First-principles data

Formula & Method & Remark & Static dielectric constant \\
\hline
amorphous Si55Al40Ti5 oxide & DFT-r2SCAN & a learned potential made the glass & 5.271 \\
amorphous Si55Zr18Mg16P11 oxide & DFT-r2SCAN & a learned potential made the glass & 6.508 \\
amorphous Ta53Ti47 oxide & DFT-r2SCAN & a learned potential made the glass & 22.827 \\
amorphous Ge$_{0.42}$Te$_{0.3}$Se$_{0.21}$Sb$_{0.07}$ & DFT-r2SCAN & a learned potential made the glass & 31.498 \\
amorphous silicon-carbon-hydrogen (36 at.% Si, 43 at.% C and 21 at.% H, 2.476 g/cc) & DFT-r2SCAN & a learned potential made the glass & 9.186 \\
amorphous Zn55Si19In17W9 oxide & DFT-r2SCAN & a learned potential made the glass & 12.904 \\
amorphous Te$_{0.7}$Ge$_{0.14}$Sb$_{0.1}$As$_{0.06}$ & DFT-r2SCAN & a learned potential made the glass & 30.765 \\
amorphous Nb53Ba27Si20 oxide & DFT-r2SCAN & a learned potential made the glass & 14.756 \\
amorphous Ge50Se30Te20 & DFT-r2SCAN & a learned potential made the glass & 25.569 \\
amorphous Al$_{0.59}$B$_{0.25}$Ti$_{0.16}$O$_{1.58}$ & DFT-r2SCAN & a learned potential made the glass & 9.007 \\
amorphous Ti$_{0.59}$Pb$_{0.41}$O$_{1.59}$ & DFT-r2SCAN & a learned potential made the glass & 28.640 \\
amorphous Hf$_{0.7}$Al$_{0.25}$La$_{0.05}$O$_{1.85}$ & DFT-r2SCAN & a learned potential made the glass & 17.024 \\
amorphous Sb25As23Ge12Se40 & DFT-r2SCAN & a learned potential made the glass & 16.108 \\
amorphous Hf$_{0.72}$Zr$_{0.17}$Ti$_{0.11}$O$_x$ & DFT-r2SCAN & a learned potential made the glass & 21.546 \\
amorphous Hf$_{0.44}$La$_{0.29}$Zr$_{0.27}$O$_{1.86}$ & DFT-r2SCAN & a learned potential made the glass & 21.181 \\
amorphous S$_{0.64}$Ge$_{0.26}$Se$_{0.1}$ & DFT-r2SCAN & a learned potential made the glass & 5.572 \\
amorphous Hf89Si6Ta5 oxide & DFT-r2SCAN & a learned potential made the glass & 18.291 \\
amorphous hafnium lanthanum oxynitride (Hf$_{0.51}$La$_{0.49}$O$_{1.481}$N$_{0.183}$) & DFT-r2SCAN & a learned potential made the glass & 22.812 \\
amorphous Si$_{0.81}$Ba$_{0.19}$O$_{1.81}$ & DFT-r2SCAN & a learned potential made the glass & 5.797 \\
amorphous silicon aluminum yttrium oxynitride (Si$_{0.65}$Al$_{0.3}$Y$_{0.05}$O$_{0.644}$N$_{0.787}$) & DFT-r2SCAN & a learned potential made the glass & 8.339 \\
amorphous Si$_{0.64}$Li$_{0.19}$Mg$_{0.17}$O$_{1.54}$ & DFT-r2SCAN & a learned potential made the glass & 5.325 \\
amorphous Hf89Zr11 oxide & DFT-r2SCAN & a learned potential made the glass & 19.395 \\
amorphous B64Si31Sr5 oxide & DFT-r2SCAN & a learned potential made the glass & 4.111 \\
amorphous As28Ge26Se28Te18 & DFT-r2SCAN & a learned potential made the glass & 14.456 \\
amorphous Ge$_{0.27}$Sb$_{0.25}$S$_{0.24}$Se$_{0.24}$ & DFT-r2SCAN & a learned potential made the glass & 20.284 \\
amorphous Ti$_{0.76}$La$_{0.24}$O$_{1.88}$ & DFT-r2SCAN & a learned potential made the glass & 26.091 \\
amorphous Si$_{0.71}$B$_{0.23}$P$_{0.06}$O$_{1.92}$ & DFT-r2SCAN & a learned potential made the glass & 3.789 \\
amorphous silicon zirconium oxynitride (Si$_{0.82}$Zr$_{0.18}$O$_{0.494}$N$_{1.004}$) & DFT-r2SCAN & a learned potential made the glass & 10.707 \\
amorphous Al54Sc28La18 oxide & DFT-r2SCAN & a learned potential made the glass & 14.440 \\
amorphous silicon strontium oxynitride (Si$_{0.68}$Sr$_{0.32}$O$_{0.401}$N$_{0.853}$) & DFT-r2SCAN & a learned potential made the glass & 9.916 \\
amorphous Hf$_{0.52}$Si$_{0.33}$La$_{0.15}$O$_{1.93}$ & DFT-r2SCAN & a learned potential made the glass & 14.430 \\
amorphous Hf$_{0.76}$Ti$_{0.14}$Zr$_{0.1}$O$_x$ & DFT-r2SCAN & a learned potential made the glass & 21.068 \\